Computed values

Q: What does SevenNet-0 (machine-learned potential) give for Ag₅Al₄ intermetallic [P-1, no. 2] (+1.5% strain applied along the [001] axis)?
A: The E_strain is 0.552 meV/atom and the longitudinal stress in uniaxial tension (+) or compression (−) is 0.688 GPa.